Calculated properties

TiAl (P4/mmm), bromine trapped by the aluminum vacancy, bromine with 8 Ti and 4 Al in its coordination shell
functional: r2SCAN
remark: run without spin, though r2SCAN would give the crystal moments
closest Br-Ti contact: 2.72 angstrom
closest Br-Al contact: 2.97 angstrom
Br offset from the closest perfect-lattice Al position (a vacancy): 0.25 angstrom

gaseous AuMe(PMe3), name: methyl(trimethylphosphine)gold
functional: G0W0@ωB97X-D3(BJ)//ωB97X-D3(BJ)
remark: not checked against measurements
EB of occupied level 13 (numbered from the HOMO, degenerate levels grouped): 20.3 eV
EB of occupied level 14 (numbered from the HOMO, degenerate levels grouped): 23.1 eV
EB of occupied level 15 (numbered from the HOMO, degenerate levels grouped): 25.0 eV

amorphous phase of In-Ga-Zn-O with 2:3:1 cation stoichiometry, Zn atom (bonded to 4 O; 2.87 Å from the defect) at an O vacancy (charge 0; the missing O was bonded to 2 In and 1 Ga; nearest metals Ga at 1.5 Å, In at 2.4 Å, In at 2.5 Å, Zn at 2.9 Å and Ga at 2.9 Å)
functional: r2SCAN
remark: not checked against measurements; a learned potential made the glass; with the core hole its sign may differ
initial-state Zn 1s core-level binding energy shift relative to the Zn average in the defect-free film: -0.44 eV
Zn 1s binding energy shift without final-state effects, relative to the same atom in the absence of the defect: -0.01 eV

thermal ALD of NiSi on Ni/Si-terminated NiSi(010) (axes b < a < c) from NiCp(NO), then Si2H6, doses: 10 Pa for 2 s then 100 Pa for 10 s, with 5 s purges
functional: a mean-field microkinetic model on r2SCAN+rVV10//rev-vdW-DF2 (worse than guessing on published processes)
remark: this model missed its lab check; growth from the precursor alone may be false; the model has no sink for the precursor's carbon, so any that stays limits growth; no growth of NiSi, with solid Si3N4 favoured; that may be false, as this functional puts deposition too far uphill
net growth per cycle (GPC) of Ni at 100 °C: 0.00 atoms/nm²
net growth per cycle (GPC) of Si at 100 °C: 0.00 atoms/nm²
net growth per cycle (GPC) of Ni at 200 °C: 0.00 atoms/nm²
net growth per cycle (GPC) of Si at 200 °C: 0.00 atoms/nm²
net growth per cycle (GPC) of Ni at 300 °C: 0.00 atoms/nm²
net growth per cycle (GPC) of Si at 300 °C: 0.0054 atoms/nm²

otherwise clean Ge(001)-2×1, reaction F* + H* → HF(g) (recombinative desorption) at neighbouring atoms of two dimers in one row (Ge-F and Ge-H), 2.56 nm² cell
functional: r2SCAN+rVV10
remark: not checked against measurements
reaction energy to the separated products: 1.40 eV
reaction energy to the adsorbed products, before desorption: 1.26 eV
desorption energy E_des (gaseous product): 0.14 eV

HfO2 (Pca21), (Zr_Hf + F_O) complex, lowest-energy configuration for each charge state
functional: DD-r2SCAN
remark: the supercell may bias an open shell's anisotropy; not checked against measurements
strain derivative of the formation energy in charge state 0 under tensile biaxial strain in the (001) plane: -50 meV/%
dE_f/dε (uniaxial stress ∥ [100], tensile ε > 0, q = 0): 3 meV/%

aqueous-phase reaction Al(OH)2(H2O)-OAl(OH)2(H2O) + H2C2O4 breaking the Al-O bond (cluster model of Al2O3), 3 additional explicit H₂O, etchant at 1 mol L⁻¹, path starting with binding of the new group at the metal center
functional: LC-ωPBE-D3(BJ)/SMD//B3LYP-D4
remark: this method missed its lab check; includes the metal's uptake of water; the metal may hold too few waters; forms with a further bridge, which can be much lower, were left out
ΔGRC relative to isolated reactants (T = 25 °C): -49.1 kJ/mol
free energy of the Al–O bond-forming transition state TS1 relative to the isolated reactants at 25 °C: -13.7 kJ/mol
ΔG of the first intermediate (bond unbroken, new non-aqua ligand on the metal) vs. separated reactants at 25 °C: -56.8 kJ/mol
G(TS2) − ΣG(isolated reactants) for the Al–O bond-forming step at 25 °C: -34.5 kJ/mol

TiO2 in the rutile structure with Ti partially replaced by Nd and Ta (1 and 1, respectively, in 16 formula units), lowest-energy configuration found, relaxed to zero stress, space group Cm, parent rutile axes with a ≤ b
functional: PBEsol
remark: the same calculation in PBEsol on the r2SCAN+rVV10 structure missed its lab check; the rutile cell is partly reconstructed; the rutile cell can't hold a distortion that may lower it
electronic contribution to the permittivity along a: 6.86
optical dielectric constant along the b axis: 6.86
ε^∞_cc: 7.79

transition state of the gas-phase reaction Mo(MeCp)(CO)(NO) + SiH3NHSiH3 → MoH(N(SiH3)2)(MeCp)(CO)(NO), singlet path; second reactant: a molecular model of an imide bridge; surface modeled: silicon nitride
functional: ωB97X-D3(BJ)
magnitude of the imaginary vibrational frequency: 1192 cm^-1
C–H distance for the extra bond between the two reactants: 1.74 angstrom
C-H MBO (additional reactant–reactant bond): 0.20
Hirshfeld charge of the first reactant fragment: 0.23 e

amorphous GeO2, one H2O molecule, at one cell's bottleneck, centred 2.43 Å from the nearest atom of the undisturbed glass, closest contact H to O 1.84 Å, at the transition state
functional: r2SCAN+rVV10
remark: a learned potential made the glass; the gas only turns or shifts at the saddle; a lower path may be missing
harmonic wavenumber ν̃ of the 7th highest guest mode in a rigid glass matrix: 210 cm^-1
harmonic wavenumber ν̃ of the 8th highest guest mode in a rigid glass matrix: 150 cm^-1

adsorbed AsH3 on fluorinated bixbyite-phase Y2O3(111) with a bridging F density of 3.1 nm⁻², 0.52 intact molecules per nm²
functional: RPBE-D3//r2SCAN+rVV10
remark: not checked against measurements
adsorption energy, negative when adsorption is favourable: -0.50 eV

clean InP(110), recoil ejection of P from the surface, cell 1.47 nm², 0 K, P lying 0.01 Å below the highest atom (3 P-In bonds to the surface) recoiling with 6.967 eV at 50° from the outward normal, azimuth random and open, single trajectory
functional: r2SCAN molecular dynamics
upward displacement of the P atom at 12.78 fs: 0.53 angstrom
upward displacement of the P atom at 24.53 fs: 1.03 angstrom
upward displacement of the P atom at 37.75 fs: 1.58 angstrom
upward displacement of the P atom at 50.39 fs: 2.02 angstrom
upward displacement of the P atom at 67.21 fs: 2.50 angstrom
upward displacement of the P atom at 92.42 fs: 3.02 angstrom

Ga3AlP4 (P-43m), Cr_Al, ordered alloy
functional: HSE06
distance between Cr and its nearest neighbor P in the +1 charge state: 2.33 angstrom
displacement of Cr from the lattice site in charge state +1: 0.01 angstrom
distance between Cr and its nearest neighbor P in the 0 charge state: 2.36 angstrom
displacement of Cr from the lattice site in charge state 0: 0.12 angstrom
distance between Cr and its nearest neighbor P in the -1 charge state: 2.40 angstrom
displacement of Cr from the lattice site in charge state -1: 0.00 angstrom

an extra P atom in amorphous Cu50Ta50, relaxed from the largest voids, mean over sites
functional: RPBE on r2SCAN geometries
remark: the same calculation in r2SCAN missed its lab check; a learned potential made the glass; some hops end in hardly any well; other atoms move most in some hops; single hops understate the barrier to diffusion
energy barrier of the most facile single hop: 0.76 eV

C (Fd-3m), Ca_C, charge state 0, defect concentration 1×10²⁰ cm⁻³, T = 300 K, within the RTA
functional: HSE06 (partly with r2SCAN force constants) + T-matrix and Boltzmann transport
remark: the same calculation in r2SCAN missed its lab check; rough, as its electronic state depends on the k-points
cut-off frequency below which phonon modes account for 50% of the lattice heat conduction: 4.3 THz
Λph at 50% cumulative κph: 2300 nm

a single Sn adatom at a close-packed step of W(110)
functional: PBEsol
remark: the same calculation in r2SCAN+rVV10 missed its lab check on metal adatoms
energy change on adsorbing a free atom at the step's foot (negative if bound): -5.465 eV

Al(CH3CH(CH2)CH3)(dmap) adsorbed on Al/Cu-terminated θ-CuAl2(101), dmap: 1-dimethylamino-2-propoxide
functional: rev-vdW-DF2
d_min(Al–Cu), adsorbate Al to surface Cu: 2.38 angstrom
d_min(Al_ads-Al_surf): 2.90 angstrom
d_min(O–Al), adsorbate O to surface Al: 1.87 angstrom
Al–C bond distance in the adsorbate: 1.99 angstrom
max. C-C bond length (adsorbate): 1.54 angstrom
Al–O bond distance in the adsorbate: 1.90 angstrom

SiC (P63mc), Cr_Si at the C-core 30° Shockley partial in the basal plane, 4H polytype, Burgers vector 1/3⟨1-100⟩, line along ⟨11-20⟩, glide plane (0001), core structure: glide set, with its core atoms paired along the line, one defect per 12.3 Å of line
functional: r2SCAN
remark: this method missed its lab check in Si
Eb to the dislocation (Eb > 0 attractive), EF at midgap, q_core = -1, q_bulk = 0: 0.40 eV
Eb to the dislocation (q = 0, Eb > 0 attractive): 0.49 eV
Eb to the dislocation (q = -1, Eb > 0 attractive): 1.29 eV

a-InZnO (In:Zn = 1:3), O atom (of a hydroxyl; neighbours Zn at 1.99 Å (which has 4 O), In at 2.35 Å (6 O), Zn at 2.42 Å (5 O); H at 0.968 Å; 0.97 Å from the defect) at interstitial H (charge -1; as a hydroxyl; nearest metals Zn at 2.4 Å, Zn at 2.7 Å, Zn at 2.7 Å, In at 2.8 Å and In at 2.9 Å)
functional: LAK ΔSCF on r2SCAN geometries
remark: a learned potential made the glass; it may ionize in a larger cell; metals trap two of the electrons, and in HSE06 such forms are almost never as stable as charge +1; includes a lasting rearrangement of the glass; without the cell's charged background, about 0.2 eV higher per unit of positive charge
O 1s core-level binding energy shift relative to the O average in the defect-free film: 1.09 eV

the reaction Ni(CH2CHCH2)2* → Ni(CH2CHCH2)(CH2CCH2)* + H* on Ni-terminated δ-Ni2Si(100) (axes b < a < c) precovered with 2.9 N(CH3)2 per nm², 1.05 nm² cell
functional: r2SCAN+rVV10//rev-vdW-DF2
remark: the same calculation in rev-vdW-DF2 missed its lab check on clean surfaces' barriers; the layer rearranges into a higher form than its reference, and a lower one may exist
transition-state energy relative to the gas-phase reactant: -1.02 eV

clean Ru(0001), band of the torsion of CH3 bonded to three Ru (mixed with the rock of CH3 bonded to three Ru; 3 modes per cell) at the reacting site after the step AlMe2* → AlMe* + Me* (earlier: AlMe3 monomer dissociates at its bond to Me), cell area 1.0 nm²
functional: r2SCAN+rVV10
remark: not checked against measurements; one Me had left the Al atom beforehand, which the equation doesn't show; the product may have lower forms
out-of-plane IR intensity per cell: 0.0 km/mol

an adatom of Ni on free-standing monolayer antimonene (buckled honeycomb)
functional: HSE06
most stable charge state for EF at midgap: 0.00 e
lone stable charge state: 0.00 e

hexagonal La2O3 (P-3m1), (Si_La + Hf_La) complex, charge +2, atom: Hf with 6 O at 2.08 to 2.18 Å, part of the defect
functional: PBEsol ΔSCF on r2SCAN geometries
remark: such values missed their lab check, which had only other elements; the frozen core may make Hf's shifts 10 to 20% too large
Hf 4f core-level binding energy shift relative to substitutional Hf on the La site in charge state +1: 0.13 eV

a-GaZnO (Ga:Zn = 5:1), Ga atom (with a share of the trapped electrons; neighbours O at 1.94, 1.96 and 1.99 Å; nearest metal Zn at 2.49 Å; 2.6 Å from the defect) at interstitial H (charge -1; as a hydroxyl; nearest metals Ga at 2.4 Å, Ga at 2.5 Å, Ga at 2.5 Å, Ga at 2.6 Å and Zn at 2.6 Å)
functional: r2SCAN
remark: such values missed their lab check; a learned potential made the glass; metals trap two of the electrons; includes a lasting rearrangement of the glass
⁷¹Ga quadrupole coupling constant (C_Q): -28.4 MHz
electric field gradient asymmetry parameter: 0.27